- Ru at the fcc Ir Σ5 (210)[001] symmetric tilt GB, solute on the Ir site 1.2 Å away from the interface plane, boundary area of 0.83 nm² per solute atom: DFT (r2SCAN) (remark: this method missed its lab check) solute segregation energy, referenced to a substitutional site in bulk Ir (negative values favour segregation) 0.09 eV
- Mo at the Ir(111)/TaN(0001) coincidence interface with Ta-terminated WC-type TaN, substitutional at the Ir site under greatest compression, 1.02 nm² per solute, 16:13 supercell matching, rotation 13.9°, in-plane strain in TaN of 2.7% and 2.7%: DFT (r2SCAN) (remark: not checked against measurements; an idealized interface, with no sites tried inside the TaN) solute segregation energy, referenced to a substitutional site in bulk Ir (negative values favour segregation) 0.30 eV